According to a photodiode's simulation (drift-diffusion, with HSE06's gap and carriers and r2SCAN's spectrum), In7Sb3Te6 (#22) (wavelength: 850, thickness: 800, diameter: 10, bias: 2.8, gap: HSE06, bands: hse06) has a quantum efficiency at 850 nm of 96 % and a saturation current density of 14556.4 A/cm².